First-principles data

## O2/Mo(110) system at 1/4 ML O precoverage
r2SCAN (our DFT code, free layers: 2, k points: 12, layers: 4) results
dissociation barrier of O2: 0.00 eV
dissociative chemisorption energy ΔE_diss of O2: -7.91 eV
work function before O2 adsorption: 4.65 eV

## O2 on an Ir(111)-supported Rh monolayer with no preadsorbed species
BEEF-vdW (VASP) results
dissociation barrier of O2: 0.00 eV
dissociative chemisorption energy ΔE_diss of O2: -3.47 eV
work function before O2 adsorption: 5.21 eV